{"compound": "LiAlSnSe₄", "space_group": "#74", "method": "OFR2", "median energy of optical transitions [eV]": 4.812}
{"compound": "Ca3V2O8", "space_group": "R-3m", "method": "DFT-r2SCAN", "median energy of optical transitions [eV]": 7.615}
{"compound": "Ag₃AsO₄", "space_group": "#161", "method": "HSE12s", "median energy of optical transitions [eV]": 8.319}
{"compound": "K₂Li₂TiSe₄", "space_group": "#21", "method": "r²SCANh", "median energy of optical transitions [eV]": 6.475}